With PW91, we obtain for the (11-20) surface of Al2NP (space group P3m1) (15.7 Å film) an ionization potential of 4.79 eV. With RPBE, we obtain for the (10-10) surface of wurtzite CdSe (space group P63mc) (11.2 Å film) an electron affinity of 4.27 eV. Experimentally, CdSe (P63mc) has an electron affinity of 4.95 eV (approximate value). Calculations on ordered InP0.5Sb0.5 (space group P3m1) with PET-OMat-S+D3(BJ) (machine-learned potential) yield a lowest optical phonon at the zone centre (negative if imaginary) of 31.05 cm⁻¹. With PBEsol+D3, we obtain for ordered InTe0.5Se0.5 (space group Cm) (remark: doubtful: it includes the strain energy of another functional's geometry) a formation energy of -0.37 eV/atom. With PBEsol+D3, we obtain for zincblende indium monophosphide(1 1 0) surface (space group F-43m) (12.6 Å thick) a calculated band gap of 1.07 eV. In the lab, bulk InP (F-43m) shows a band gap of 1.34 eV (298 K). Calculations on YScInN3(0 1 0) surface (space group Imm2) (7.1 Å thick) with DFT (PBE) yield a calculated band gap of 1.19 eV. With PET-MAD-S 1.6 (machine-learned potential), we obtain for the neutral aluminum vacancy in 211 MAX phase vanadium aluminium carbide (pure-element reservoirs, 32-atom supercell) a formation energy of 3.12 eV. With DFT (PBE), we obtain for a slab cut parallel to the (101) plane of Al2Cu (t ≈ 10 Å, outermost Cu atoms replaced with Ru) a calculated band gap of 0.00 eV. Calculations on CsTlTiF6 (space group P3m1) with DFT-LDA yield a hole mass (harmonic mean over directions) of 2.250 m_e, a shear modulus (Hill average) of 13.49 GPa, a Young's modulus (Hill average) of 36.31 GPa and a highest zone-centre vibration of the computed cell of 605.1 cm⁻¹. With DFT (PBE), we obtain for molybdenum mononitride(10-10) surface (space group P63/mmc) (9.8 Å thick) a work function of 4.49 eV. Experiment gives MoN (phase not stated) a work function of 5.33 eV (capacitor top electrode material). Calculations on fluorine on the oxygen site in stishovite (silicon(IV) oxide) (space group P42/mnm) (1 in every 16 substituted) with PBE+D3 (remark: doubtful: it includes the strain energy of another functional's geometry) yield a substitution energy of 4.40 eV. With DFT (PBEsol), we obtain for the neutral zinc vacancy (next to 3 S and 1 Te) in ordered ZnS0.5Te0.5 (space group P3m1) (periodic cell with 36 atoms) a mean outward shift of the defect site's first shell of neighbours of -0.011 Å and a largest shift of a host atom of 0.315 Å. With PBE+D3(BJ), we obtain for the (11-20) surface of Ga2NP (space group P3m1) (7.0 Å film) a calculated smallest direct gap of 1.162 eV. Calculations on a sheet of Cu2WP2Cl2 (space group Fmm2) (4 layers) with PBE+D3(BJ) yield a cleavage energy of 0.47 J/m2. Calculations on cubic columbium carbide(0 0 1) surface (17.9 Å thick) with DFT (PBEsol) yield a density of states within about 0.2 eV of the Fermi level of 0.391 states/eV per atom. With DFT (PBE), we obtain for the neutral oxygen vacancy (next to 1 Si and 1 Ti) in TiSi2O6 (space group C222) (pure-element reservoirs, 36-atom supercell) (remark: doubtful) a formation energy of 5.54 eV.